formula	space group	case	method	remark	surface formation energy [J m⁻²]
cubic SiC53	#216	(110) facet	r2SCAN meta-GGA	-	4.59
Cu5Zn8	I-43m	(211) surface	r2SCAN meta-GGA	-	1.49
cubic Th4O7	#227	(331) facet	r²SCAN+rVV10	-	1.37
tetragonal Ni3Zn2Si	#123	(001) facet, non-spin-polarized	r2SCAN meta-GGA	-	1.58
cubic NaTlCu12Al16Th2O48	#196	(111) facet	r2SCAN meta-GGA	may be polar	1.84
monoclinic Y5GaSiS3	#8	(010) facet	r2SCAN meta-GGA	-	0.79
Sc2Fe3Co	P4332	(111) surface	r2SCAN meta-GGA	-	2.25
monoclinic Sc2Ga4O9	#12	(100) facet	r2SCAN meta-GGA	-	0.66
Au5Bi2Sb4	P-3m1	(01-13) surface	r²SCAN+D4	perhaps lowered by a distortion	0.57
rhombohedral Zr15Ag2Hg2Sb	#167	(11-20) facet	r²SCAN+rVV10	-	2.07
trigonal MgZnS2	#156	(10-12) facet	r2SCAN meta-GGA	-	0.44
parascandolaite (potassium magnesium fluoride)	-	(310) facet	r²SCAN+rVV10	-	0.90
monoclinic Hg2In4Sn2SeS11	#12	(101) facet	r²SCAN+rVV10	-	0.46
triclinic PdHf7O16	#1	(100) facet	r2SCAN meta-GGA	-	1.26
tetragonal Mg3Sc2Hf3O3N5	#123	(110) facet	r2SCAN meta-GGA	-	1.38
monoclinic KTaW2Te3	#11	(20-1) facet	r²SCAN+rVV10	-	0.34
NaBa2OsO6	Fm-3m	(331) surface	r2SCAN meta-GGA	-	0.79
monoclinic KAgGa2O4	#7	(011) facet	r2SCAN meta-GGA	may be polar	0.94
tetragonal LiAgRe2O8	#82	(103) facet	r2SCAN meta-GGA	perhaps lowered by a distortion	0.22
tetragonal MgZnAl2As2Te2	#113	(001) facet	r2SCAN meta-GGA	may be polar	1.01
trigonal La3DyNi4	#156	(0001) facet	r2SCAN meta-GGA	-	0.47
YNi4Si	Cmmm	(201) surface, no spin	r2SCAN meta-GGA	-	2.05
orthorhombic Au2SiTe3	#36	(100) facet	r2SCAN meta-GGA	-	0.05
K6Hf12N17	P2/m	(001) surface	r2SCAN meta-GGA	-	0.38